| formula | space group | case | method | remark | result |
|---|---|---|---|---|---|
| cubic Ga3AlN4 | P-43m, cubic | +2% biaxial strain in the (001) plane | PBEsol | - | energy relative to the unstrained cell 6.784 meV/atom; mean in-plane stress, positive in tension 4.850 GPa |
| monoclinic MnFe2Co | C2/m, monoclinic | -3.6% uniaxial strain along [100] | SevenNet-0 (machine-learned potential) | doubtful: it relaxed to a cell whose proportions differ from the given one's by over 8% | energy relative to the unstrained cell 11.95 meV/atom; uniaxial stress, positive in tension -9.509 GPa |
| orthorhombic Cu3AsS4 | Pmn21, orthorhombic | +1% biaxial strain in the (001) plane, other dimensions held | PBE | - | energy relative to the unstrained cell 1.745 meV/atom; mean in-plane stress, positive in tension 1.614 GPa |
| monoclinic Hf3Zr2C5 | C2/m, monoclinic | +0.8% uniaxial strain along [001] | PET-OMat-S (machine-learned potential) | - | energy relative to the unstrained cell 0.948 meV/atom; uniaxial stress, positive in tension 2.969 GPa |
| Ga2AlAs3 | Imm2 | +3% uniaxial strain along [010] | PBEsol | - | energy relative to the unstrained cell 6.397 meV/atom; uniaxial stress, positive in tension 2.981 GPa |
| rhombohedral GaAlP2 | R3m, rhombohedral | -4.5% biaxial strain in the (0001) plane | SevenNet-0 (machine-learned potential) | - | energy relative to the unstrained cell 42.03 meV/atom; mean in-plane stress, positive in tension -7.452 GPa |
| tetragonal LiCuZr4Sb6 | I-42m, tetragonal | -3% uniaxial strain along [110] | PBEsol | doubtful | energy relative to the unstrained cell 4.513 meV/atom |
| tetragonal BaCaTi2O6 | P4/mmm, tetragonal | -1.6% uniaxial strain along [110] | r2SCAN | - | energy relative to the unstrained cell 3.132 meV/atom; uniaxial stress, positive in tension -4.920 GPa |
| ScHfMo2Ga2 | Amm2 | +1.5% uniaxial strain along [010] | PBEsol | - | energy relative to the unstrained cell 1.800 meV/atom; uniaxial stress, positive in tension 2.404 GPa |
| Mg8S7Se | P3m1 | -1% uniaxial strain along [0001] | PET-OMat-S (machine-learned potential) | - | energy relative to the unstrained cell 0.498 meV/atom; uniaxial stress, positive in tension -0.662 GPa |
| SiCO4 | P2 | -3.6% biaxial strain in the (010) plane, other dimensions held | CHGNet 0.3.0 (machine-learned potential) | - | energy relative to the unstrained cell 19.61 meV/atom; mean in-plane stress, positive in tension -9.198 GPa |
| tetragonal MgZnSe2 | P4/mmm, tetragonal | +2.25% shear strain between [110] and [001] | PET-OMAD-S (machine-learned potential) | - | energy relative to the unstrained cell 1.115 meV/atom; shear stress 0.811 GPa |
| Ge2Si2C | R3m | -2% biaxial strain in the (0001) plane | PBEsol | doubtful | energy relative to the unstrained cell 8.090 meV/atom |
| Sc3In3AlN7 | Cm | +1% biaxial strain in the (001) plane | MACE-MPA-0 (machine-learned potential) | - | energy relative to the unstrained cell 2.852 meV/atom; mean in-plane stress, positive in tension 3.848 GPa |
| monoclinic MnZnS2 | Cm, monoclinic | +1.5% biaxial strain in the (010) plane, other dimensions held | PET-OMat-S (machine-learned potential) | - | energy relative to the unstrained cell 4.194 meV/atom; mean in-plane stress, positive in tension 2.054 GPa |
| quartz (SiO2) | P3121, trigonal | +2% biaxial strain in the (0001) plane, other dimensions held | PBE | - | energy relative to the unstrained cell 2.003 meV/atom; mean in-plane stress, positive in tension 1.457 GPa |
| rock-salt ZnO | Fm-3m, cubic | +3% shear strain between [110] and [001] | CHGNet 0.3.0 (machine-learned potential) | - | energy relative to the unstrained cell 1.878 meV/atom; shear stress 1.980 GPa |
| La2ScAlO6 | I4/m | -2% uniaxial strain along [100] | MACE-MPA-0 (machine-learned potential) | - | energy relative to the unstrained cell 3.541 meV/atom; uniaxial stress, positive in tension -4.688 GPa |
| ZrTiSe4 | - | atomically thin sheet, +2% biaxial strain in its plane | GFN1-xTB (tight binding) | - | energy relative to the unstrained cell 4.025 meV/atom; mean in-plane stress, positive in tension 0.846 N/m |
| orthorhombic BaTiO3 | - | -2% biaxial strain in the (100) plane | rigid-ion Morse (force field) | doubtful | energy relative to the unstrained cell 7.108 meV/atom; mean in-plane stress, positive in tension -4.600 GPa |
| orthorhombic PbZrO3 | Amm2, orthorhombic | +3% biaxial strain in the (100) plane, other dimensions held | PBEsol | - | energy relative to the unstrained cell 21.30 meV/atom; mean in-plane stress, positive in tension 7.066 GPa |
| Mg2TiSiO6 | R3 | +2% uniaxial strain along [0001] | r2SCAN | doubtful: it includes the strain energy of another functional's geometry | energy relative to the unstrained cell 7.410 meV/atom |
| fluorite-type NiSi2 | - | -1.5% uniaxial strain along [001] | PET-MAD-S 1.6 (machine-learned potential) | - | energy relative to the unstrained cell 1.801 meV/atom; uniaxial stress, positive in tension -2.973 GPa |
| ε-InSe | - | +2% biaxial strain in the (0001) plane | PBE+D3(BJ) | - | energy relative to the unstrained cell 4.673 meV/atom; mean in-plane stress, positive in tension 1.332 GPa |
| YSc3InN5 | Cm | +2% biaxial strain in the (010) plane, other dimensions held | PBEsol | doubtful | energy relative to the unstrained cell 13.00 meV/atom |
| RuGe2 | Cmce | +1% biaxial strain in the (001) plane | PET-MAD-S 1.6 (machine-learned potential) | - | energy relative to the unstrained cell 1.598 meV/atom; mean in-plane stress, positive in tension 1.614 GPa |
| tetragonal SrTiO3 | - | +1% uniaxial strain along [001] | PBEsol+U | - | energy relative to the unstrained cell 0.940 meV/atom; uniaxial stress, positive in tension 2.636 GPa |
| monoclinic Ga3AlAs3Sb | Cm, monoclinic | -0.8% uniaxial strain along [001] | PET-OMat-S (machine-learned potential) | - | energy relative to the unstrained cell 0.512 meV/atom; uniaxial stress, positive in tension -0.781 GPa |
| trigonal Mg2ZnO3 | P3m1, trigonal | -2.4% biaxial strain in the (0001) plane, other dimensions held | PET-OMat-S (machine-learned potential) | - | energy relative to the unstrained cell 12.95 meV/atom; mean in-plane stress, positive in tension -7.500 GPa |
| α-Li3N | - | -3% biaxial strain in the (10-10) plane | PBEsol | - | energy relative to the unstrained cell 10.25 meV/atom; mean in-plane stress, positive in tension -4.840 GPa |
| orthorhombic MnFe2Co4Ni5 | Pmmm, orthorhombic | +1.2% uniaxial strain along [001] | PBEsol | doubtful | energy relative to the unstrained cell 0.750 meV/atom |
| L10 NiFe | - | +0.8% uniaxial strain along [001] | SevenNet-0 (machine-learned potential) | - | energy relative to the unstrained cell 0.336 meV/atom; uniaxial stress, positive in tension 1.175 GPa |